Computed values

[r²SCAN] Sr(HF2)2 (Fddd): bulk modulus = 48 GPa